First-principles data

When a Ga atom (bonded to 5 O; 3.44 Å from the defect) at an O vacancy (charge 0; the missing O was bonded to 1 In, 1 Ga and 1 Zn; nearest metals In at 2.3 Å, Zn at 2.3 Å, Ga at 2.6 Å, Ga at 2.6 Å and Zn at 3.2 Å) in amorphous In-Ga-Zn-O (In:Ga:Zn = 1:4:1) is calculated with LAK on r²SCAN geometries (remark: such values missed their lab check; a learned potential made the glass; it may ionize in a larger cell; includes a lasting rearrangement of the glass), the ⁷¹Ga C_Q is -17.6 MHz.